DFT results

* non-crystalline InGaZnO4 formed by cooling at 270 kelvin per picosecond, Zn atom (bonded to 4 O; 3.15 Å from the defect) (the higher in coupling of 2 such) at interstitial H (charge +1; as a hydroxyl; nearest metals Ga at 2.4 Å, Zn at 2.4 Å, Zn at 2.6 Å, Zn at 2.9 Å and Zn at 3.2 Å): r2SCAN meta-GGA (remark: such values missed their lab check; a learned potential made the glass) ⁶⁷Zn quadrupole coupling C_Q (eQV_zz/h) 17.8 MHz, electric-field-gradient (EFG) asymmetry η 0.77